Calculated properties

Within PBEsol on r2SCAN+rVV10 geometries, a short-circuited Mo(110)/wurtzite Al0.67Sc0.33N(0001)/Mo(110) capacitor (8 cation planes thick, ordered alloy with zigzag chains of the rarer cation, bcc Mo strained to fit the film, single domain, with In in place of all the outermost cations at its top interface) (remark: not checked against measurements; an interface reacted) is found to have an average electron barrier of the two contacts, poled up minus poled down of -0.38 eV and an energy difference between polarization states (up minus down) of -0.46 J/m2.

a shorted metal-ferroelectric-metal structure of Pca2_1 Hf0.5Zr0.5O2(111) with Ru(0001) as top and bottom electrodes (6 cation planes thick, ordered alloy, hcp Ru strained to fit the film, abrupt single-domain model, polarization counted from cubic fluorite, with Mo in place of all the outermost cations and 1 O added for each outermost cation at its top interface) was studied in RPBE on r2SCAN+rVV10 geometries (remark: not checked against measurements; rough, as the potential in the film isn't linear), where its average electron barrier of the two contacts, poled up minus poled down equals -0.13 eV.

a zero-bias junction of w-Al0.67Sc0.33N(0001) with Ti-terminated TiN(111) on both sides (8 cation planes thick, ordered alloy with zigzag chains of the rarer cation, rock-salt TiN strained to fit the film, abrupt single-domain model, with Al in place of all the outermost cations at its top interface) was studied in RPBE on r2SCAN+rVV10 geometries (remark: not checked against measurements; the electrode is strained by up to 5.6%), where its average electron barrier of the two contacts, poled up minus poled down equals -0.11 eV and its energy difference between polarization states (up minus down) equals 0.14 J/m2.